| formula | symmetry | system | functional | remark | result |
|---|---|---|---|---|---|
| amorphous In-Ga-Zn-O (In:Ga:Zn = 1:2:1) | - | In atom (bonded to 5 O; 3.55 Å from the defect) at an O vacancy holding one H (charge -1; as H on metal; the missing O was bonded to 1 In, 2 Ga and 1 Zn; nearest metals Ga at 1.8 Å, In at 2.0 Å, In at 2.2 Å, Zn at 2.5 Å and In at 3.2 Å) | HSE06 on r2SCAN geometries | such values missed their lab check, which had only other elements; a learned potential made the glass; the structure isn't a minimum in HSE06; metals trap two of the electrons, and in HSE06 such forms are almost never as stable as charge +1 | ¹¹⁵In NMR quadrupolar coupling parameter C_Q 330 MHz |
| Ge–O scission in Ge(OH)3-OH by H3PO4(aq) | - | 3 further explicit waters, etchant at 1 mol/L, an alternative to the lowest path found, associative path | ωB97M-V/C-PCM//B3LYP-D4 | this method missed its lab check | Gibbs free energy barrier at 25 °C (largest rise from the reactants or any preceding minimum) 44.0 kJ/mol |
| clean Rh(111) | - | N atom (in C8H24N4Ta; bonded to 2 C and Ta, and to Rh of the surface; one of 2 alike) of reacted Ta(NMe2)5 (split into C8H24N4Ta (on Rh) and C2H6N (on Rh)), coverage 1.01 per nm² | r2SCAN on r2SCAN+rVV10 geometries | other products may be lower | ground-state partial charge on N from Bader analysis -1.14 e; net Bader charge of the core-ionized nitrogen atom, core-hole charge included -1.15 e; adsorbate's uptake of Bader electrons in response to core ionisation (overstates the charge transfer) 0.75; initial-state ΔBE(N 1s) range across like atoms (max − min) 0.34 eV |
| C54-TiSi2 | - | point defect C(Si) | RPBE | not checked against measurements | trace of the relaxation volume tensor -6.9 Å³; slope of the defect formation energy versus biaxial strain in the (001) plane (tensile positive) 66 meV/%; strain derivative of the defect formation energy under uniaxial tension along [100] 18 meV/% |
| step in which adsorbed CH2C(C)CH2O and adsorbed O react to give adsorbed CH2C(C)CHO and adsorbed OH on Ru(10-15) | - | - | harmonic transition-state theory on r2SCAN+rVV10//rev-vdW-DF2 | the same calculation in rev-vdW-DF2 missed its lab check on barriers | log10 of the forward rate coefficient in s⁻¹ per surface site at 200 °C, for unit coverages of the reactants -2.6; log10 of the forward rate coefficient in s⁻¹ per surface site at 300 °C, for unit coverages of the reactants 0.0; log10 of the forward rate coefficient in s⁻¹ per surface site at 400 °C, for unit coverages of the reactants 1.8; log10 of the reverse reaction rate per site in s⁻¹ at unit coverages and 300 °C -0.1 |
| dissociative electron ionisation of an isolated CF3OCF3 molecule into CF3OCF2⁺, atomic fluorine and 2 outgoing electrons | - | parent molecule: bis(trifluoromethyl) ether | B2GP-PLYP-D3(BJ)//ωB97X-D3(BJ) | this method's mean absolute error is over its lab check's limit | E_th (thermochemical, 0 K) 13.41 eV |
| amorphous Ga2O3 | - | Ga atom (bonded to 4 O; 2.80 Å from the defect) at interstitial H (charge +1; as a hydroxyl; nearest metals Ga at 2.3 Å, Ga at 2.6 Å, Ga at 2.7 Å, Ga at 2.8 Å and Ga at 2.9 Å) | HSE06 on r2SCAN geometries | such values missed their lab check; a learned potential made the glass; includes a lasting rearrangement of the glass | ⁷¹Ga quadrupolar coupling constant C_Q -22.5 MHz |
| an O vacancy with added H near the interface of amorphous SiO2 on amorphous InGaZnO4 | - | 0.3 Å into the amorphous SiO2 from interface 1 | r²SCAN | one site in one model; a nearby site is lower; a lower state of another sort isn't counted; the passivant doesn't stay bonded at the defect; its depth differs with its charge; not checked against measurements | H binding energy with E_F at the valence band edge of a-InGaZnO4 (free-atom reference, positive = bound) 4.22 eV; energy gain on capture of a free H atom (positive if bound), Fermi level at the centre of the a-InGaZnO4 gap 3.46 eV |
| CCCCC* on Al-terminated Al3Ti(110) | - | - | rev-vdW-DF2 | - | shortest C-Al distance (adsorbate C, surface Al) 1.88 angstrom; shortest C-Ti distance (adsorbate C, surface Ti) 2.08 angstrom; length of the longest C-C bond within the adsorbed species 1.47 angstrom |
| gas-phase reaction Hf(vinyl)Cl3 → HfCl3 + vinyl | - | - | r2SCAN-D4//PBE0-D3(BJ) | not checked against measurements | bond dissociation energy at 298 K (as an enthalpy) 335.6 kJ/mol |
| beta-Si3N4 | P63/m, hexagonal | point defect Y(Si), net spin 1 μB at charge 0 and 0 μB at charge -1 | HISS | - | configuration coordinate displacement ΔQ for the 0/-1 transition 1.16 amu^½ Å; maximum atomic displacement between charge states 0 and -1 0.11 angstrom |
| amorphous In-Ga-Zn oxide (In:Ga:Zn = 1:4:1) | - | In atom (neighbours O at 2.03, 2.12, 2.24 and 2.25 Å; nearest metal Ga at 3.11 Å; 1.9 Å from the defect) at an O vacancy (charge +1; the missing O was bonded to 1 In and 1 Ga; nearest metals Ga at 1.9 Å, In at 1.9 Å, Ga at 2.7 Å, Zn at 3.0 Å and Ga at 3.6 Å) | r²SCAN | a learned potential made the glass; this form is never the stable one in HSE06 | site-projected s spin magnetisation (PAW sphere) 0.057 electrons; on-site p spin magnetisation within the PAW radius 0.054 electrons; on-site d spin population (PAW sphere) 0.009 electrons |
| free pair of neutral beryllium and gold atoms | - | lowest electronic state found, head-on collision, by centre-of-mass energy | scalar-relativistic r2SCAN | not checked against measurements | r_min(E = 1000 eV) 0.3968 angstrom; r_min(E = 3000 eV) 0.254 angstrom |
| monolayer Ga2S3 in the α-In2Se3 structure | - | at +2% biaxial strain, relaxed from a polar start, fourfold metal below and sixfold above | LDA | not checked against measurements | unit cell length a 3.626 angstrom; thickness between the outermost atomic planes 5.80 angstrom; height of the middle anion above the metals' mean 0.344 Å; P_2D (out of plane, positive upward) -13.00 pC/m; ΔV (vacuum above minus vacuum below) -1.468 V; mean in-plane 2D stress (positive if tensile) 2.85 N/m |
| HCN adsorbed on Si/Ti-terminated Ti5Si3(0001) | - | - | detailed balance with unit sticking on optB88-vdW//rev-vdW-DF2 | the same calculation in rev-vdW-DF2 missed its lab check on binding energies; its magnetic state may differ from rev-vdW-DF2's; the program warned about an electronic state | lg(k_des/s⁻¹) at T = 200 °C -25.4; lg(k_des/s⁻¹) at T = 300 °C -17.9; lg(k_des/s⁻¹) at T = 400 °C -12.7 |
| dissociative electron ionisation of an isolated CHF2Cl molecule into CF2Cl⁺, atomic hydrogen and 2 outgoing electrons | - | - | CCSD(T)//ωB97X-D3(BJ) | - | E_th (thermochemical, 0 K) 12.83 eV |